Within r2SCAN+rVV10, ordered Mg0.5Hg0.5Sb [P21/c] is found to have a magnetic moment of 0.00 μB/atom.
Within r²SCAN, RaLa4Ti4O15 [P-3c1] is found to have a magnetic moment of 0.00 μB/atom.